Simulation summary

Formula & Space group & System & Functional & Remark & E_vac − E_F [eV] \\
\hline
GaGe2Bi & - & slab cut parallel to the (110) plane, thickness of about 8 Å, with substitution of the outermost Bi by Sb & MS-B86bl & - & 4.35 \\
SrCaNb2O6(100) slab & I-42m & 11.2 Å slab & r2SCAN+rVV10 & - & 2.61 \\
Nb3Ir4Zn(110) slab & P4/mmm & 10.1 Å slab & HSE06 hybrid DFT & - & 4.49 \\
RhIn2(111) slab & Fm-3m & 10.9 Å slab & mBEEF & - & 4.18 \\
MgNb2Rh3(110) slab & P4/mmm & 4.1 Å slab & r2SCAN meta-GGA & - & 4.12 \\
La2Sb & Pnma & (001) surface, 15.7 Å film & HSE12 & - & 2.65 \\
Mg2CuNiGe2(010) slab & Ibam & 12.3 Å slab & r2SCAN+rVV10 & - & 3.76 \\
InGa4Al(110) slab & C2/m & 11.8 Å slab & DFT (PBEsol) & - & 4.35 \\
WCr3Al2C2(11-20) slab & P3m1 & 7.2 Å slab & HSE06 hybrid DFT & doubtful & 4.23 \\
Hf2ZrTiTe8 & - & sheet & DFT-LDA & - & 5.12 \\
MgTiAu4(101) slab & P4/mmm & 12.7 Å slab & HSE06 hybrid DFT & - & 4.54 \\
Y6C2PS3(010) slab & C2/m & 11.3 Å slab & DFT (PBEsol) & - & 2.42 \\
Ba2Ca3Ag2(110) slab & C2/m & 4.2 Å slab & rev-vdW-DF2 & - & 2.59 \\
La6GeTe3S2(010) slab & C2/m & 6.4 Å slab & HSE06 hybrid DFT & - & 2.46 \\
NbNiGe(001) slab & I4/mmm & 19.3 Å slab & HSE06 hybrid DFT & - & 3.29 \\
Mg3ZrCu4(10-10) slab & R-3m & 6.4 Å slab & r2SCAN meta-GGA & - & 3.59 \\